Q: What does r2SCAN+rVV10 give for the reaction Ge2H6(g) + H* → GeH3* + GeH4(g) (exchange with a surface group; the molecule's Ge atom gives one of its own H atoms to the leaving group, and takes the surface's) at a surface Si atom on H-covered Si$_{0.5}$Ge$_{0.5}$(001)-2×1, coherently strained to Si (−2.0% in-plane strain) (2.36 nm² surface cell) (remark: not checked against measurements; one random arrangement of the alloy)?
A: The adsorption energy before reaction (negative if bound) is -0.36 eV, the reaction energy (from the separated reactants to the separated products) is -0.15 eV, the reaction energy (from the separated reactants to the adsorbed products, before desorption) is -0.31 eV and the desorption energy of the gaseous product is 0.15 eV.

Q: What does RPBE//r2SCAN+rVV10 give for the etch step (*O)2SiF2 + HCl(g) → (*O)SiClF2 + *OH (HCl breaking the Si-O back bond; once the site has reacted with 1 HF) on amorphous SiO2 with 4.1 OH per nm² (at a site where one Si atom starts bonded to F at 1.57, F at 1.57, O at 1.61, O at 1.61 Å, 1.45 nm² cell) (remark: not checked against measurements; one patch of a glass that a learned potential made; one site of one small amorphous model; the surface is metastable, as it has a lower form)?
A: The adsorption energy before reaction (negative if bound) is -0.10 eV, the reaction energy (from the separated reactants to the product) is 0.05 eV and the reaction energy (from the separated reactants to the product, at the best site found) is -0.13 eV.

Q: What does HSE06-D3(BJ)//r2SCAN+rVV10 with a ωB97M-V cluster correction give for the reaction SnCl4(g) + H* → SnCl3* + HCl(g) (exchange with a surface group; the two bonds swap partners) at a surface Si atom at a step's edge on H-covered Si(001)-2×1 with unrebonded SB steps (4.73 nm² cell) (remark: not checked against measurements)?
A: The adsorption energy before reaction (negative if bound) is -0.49 eV, the reaction energy (from the separated reactants to the separated products) is -0.13 eV, the reaction energy (from the separated reactants to the adsorbed products, before desorption) is -0.39 eV and the desorption energy of the gaseous product is 0.27 eV.

Task: estimate the HSE06-D3(BJ)//r2SCAN+rVV10 with a ωB97M-V cluster correction result for the etch step (*N)2(*NH)Si(SH) + HF(g) → (*N)2(*NH)SiF + H2S(g) (HF replacing SH) on β-Si$_{3}$N$_{4}$(0001) with NH$_{2}$ and NH coverages of 6.0 and 6.0 nm⁻² (1.50 nm² surface cell) (remark: not checked against measurements).
Answer: adsorption energy before reaction (negative if bound) -0.40 eV, reaction energy (from the separated reactants to the separated products) -0.84 eV, reaction energy (from the separated reactants to the adsorbed products, before desorption) -1.15 eV and desorption energy of the gaseous product 0.31 eV

Q: What does rev-vdW-DF2//r2SCAN+rVV10 give for the reaction NH3(g) + H* → NH2* + H2(g) (exchange with a surface group; the molecule's H atom bonds to the surface group's H atom, and the rest of the molecule stays on the surface) at a surface Ga atom on otherwise bare GaN(10$\bar{1}$0) (1.32 nm² surface cell) (remark: not checked against measurements)?
A: The adsorption energy before reaction (negative if bound) is -1.57 eV, the reaction energy (from the separated reactants to the separated products) is -0.27 eV, the reaction energy (from the separated reactants to the adsorbed products, before desorption) is -0.38 eV and the desorption energy of the gaseous product is 0.10 eV.

Task: estimate the r2SCAN+rVV10 result for the etch step NF3(g) → 2 F (each on 1 Hf) + NF (on 1 O) (NF3 breaking its N-F bond) on clean amorphous HfO$_{2}$ surface (1.19 nm² surface cell) (remark: not checked against measurements; one patch of a glass that a learned potential made).
Answer: adsorption energy before reaction (negative if bound) -0.60 eV and reaction energy (from the separated reactants to the product) -5.05 eV

Task: estimate the rev-vdW-DF2//r2SCAN+rVV10 result for the reaction O-AlMe2* + H2O → O-AlMe(OH)* + CH4 (co-reactant's ligand exchange; following O-H* + AlMe3 → O-AlMe2* + CH4; the grafted Al is bonded to one O and one OH of the surface) on hydroxylated α-Al$_{2}$O$_{3}$(0001) with 15.3 bridging OH/nm² (1.37 nm² surface cell) (remark: not checked against measurements).
Answer: adsorption energy before reaction (negative if bound) -0.66 eV, reaction energy (from the separated reactants to the separated products) -1.56 eV, reaction energy (from the separated reactants to the separated products, at the best site found) -1.77 eV, reaction energy (from the separated reactants to the adsorbed products, before desorption) -1.68 eV and desorption energy of the gaseous product 0.12 eV

Task: estimate the ωB97M-V//r2SCAN+rVV10 result for the etch step *AsH + HF(g) → F (on 1 Ga) + *AsH-H (HF splitting its H-F bond) on GaAs(110), with one OH on each top Ga and one H on each top As (1.35 nm² surface cell) (remark: not checked against measurements; the surface is metastable, as it has a lower form).
Answer: adsorption energy before reaction (negative if bound) -0.80 eV and reaction energy (from the separated reactants to the product) 0.05 eV